KMg2V4Si8O24 (C2/m), neutral potassium-site vacancy; r2SCAN; net moment change per monovacancy (ΔM_vac) 0.00 Bohr magnetons
BaLa4Dy4Ru6 (P4/mmm); r2SCAN; bulk modulus K 31 GPa
Cs2RbAl2AsSe3 (Pnma); r2SCAN+rVV10; bulk modulus K 22 GPa
BaTh5P6 (P-3m1); r2SCAN; formation energy -1.68 eV/atom
Ir2Cu2Zn3(110) surface (Ibam); r2SCAN; vacuum work function 4.03 eV
PbLaS (P4/nmm); HSE06 with spin-orbit coupling; calculated band gap 0.00 eV
LiH2AsO4 (C2); HSE06; calculated band gap 6.07 eV
LiBa4BiTe3 (Pbcm); r2SCAN+rVV10; mean atomic volume 40.1 Å3/atom
HfZnAlGe(101) surface (Pmmm); r2SCAN; surface energy per unit area 1.05 J/m^2
SrLa6Mn4Fe3GaO24 (R3); HSE06; calculated band gap 3.15 eV
CuGa3O5 (P-6m2); r2SCAN+U+rVV10; shear modulus μ 62 GPa; elastic modulus (E) 169 GPa
Cs7CuPt4Br8Cl16 (Cm); HSEsol; magnetic moment 0.00 μB per atom